{"compound": "α-quartz SiO₂(0001) with 9.7 geminal silanols per nm² and an OH-for-F exchange density of 9.7 nm⁻²", "system": "one impact of a neutral 50 eV Ar atom, incident along the normal, aimed at a point 0.1 Å from the highest Si atom, on a line that passes 0.91 Å from F 1.3 Å above the top and 0.10 Å from Si at the top, slab at 0 K", "method": "r2SCAN molecular dynamics", "remark": "one trajectory, not a mean", "max. Ar depth relative to the highest host atom (positive below, negative above) [Å]": -1.00, "projectile–F distance of closest approach [Å]": 1.51, "projectile–O distance of closest approach [Å]": 2.13, "projectile–Si distance of closest approach [Å]": 1.55, "highest recoil energy among the slab's silicon atoms [eV]": 6.40, "highest recoil energy among the slab's oxygen atoms [eV]": 5.46}